| crystal | symmetry | case | method | remark | proportion of the vibrational mode's kinetic energy localised on the aluminum of the defect | proportion of the vibrational mode's kinetic energy localised on the silicon of the defect | fractional contribution to the kinetic energy of the mode from one nitrogen atom located 1.88 Å from the defect aluminum | fractional contribution to the kinetic energy of the mode from one nitrogen atom located 1.79 Å from the defect silicon | KE(N)/KE(mode) for N at 1.78 Å from defect Si (maximum over 3 such atoms) | kinetic energy distribution (KED) fraction for the 2nd most contributing of 3 N atoms located 1.78 Å from the defect Si |
|---|---|---|---|---|---|---|---|---|---|---|
| wurtzite GaN | P63mc | Al on Ga's site next to Si on Ga's site, charge +1, Cs symmetry, local vibrational mode: the 9th highest of 9 found about its light atoms, in a phonon gap | r²SCAN | further local modes may be missing | 0.27 | 0.15 | 0.05 | 0.05 | 0.04 | 0.03 |